Calculated properties

At the BEEF-vdW level, FeCo4Ni8 in C2/m, no. 12 shows a calculated bandgap of 0.00 eV. At the GW (G₀W₀@HSE06) level, AgCuBrI in P3m1, no. 156 shows a calculated bandgap of 2.27 eV. At the HSE06 level, CuAuInAlTe4 in I-4, no. 82 (+1.6% biaxial strain in the (110) plane) shows an average volume per atom of 30.9 Å^3/atom. At the PBEsol level, TaRuW2Mo2 in I4/mmm shows a DOS near E_F (about ±0.4 eV) of 0.970 states/eV per atom. At the optB88-vdW level, ordered Cs0.5K0.5NaTe in I-4m2, no. 119 (remark: doubtful: it includes the strain energy of another functional's geometry) shows a relative energy vs. P4mm ordering of -4.018 meV/atom. According to r2SCAN+D3(BJ), LaF2I in R-3m, no. 166 (-3% biaxial strain in the (0001) plane) has a strain perpendicular to the (0001) plane of 1.511 %. At the r2SCAN level, cubic tricopper nitride shows a calculated smallest direct gap of 0.815 eV. As measured, Cu3N (Pm-3m) has a smallest direct gap of 2.15 eV (film, direct, activated reactive evaporation). According to PBE+U, Cu2MnO2F in P-1, no. 2 has a cell length a of 3.009 angstrom, a lattice constant b of 3.247 angstrom and a lattice constant c of 16.78 angstrom.